First-principles data

r²SCAN+rVV10 with HSE06 band edges gives the YN (100)/GaP (100) interface a VBM of YN relative to GaP of -0.511 eV and a CBM of YN relative to GaP of -1.66 eV.